Compound & Space group & Case & Theory & Transition level above valence band (+2/+1) [eV] & Transition level below conduction band (+2/+1) [eV] & Transition level above valence band (+1/0) [eV] & Transition level below conduction band (+1/0) [eV] & Transition level above valence band (0/-1) [eV] & Transition level below conduction band (0/-1) [eV] \\
\hline
Mg$_6$GeO$_8$ & Fm$\bar{3}$m & interstitial O (O$_{i}$) & r2SCAN with HSE06 band edges & 1.11 & 5.08 & 1.53 & 4.65 & 4.51 & 1.68 \\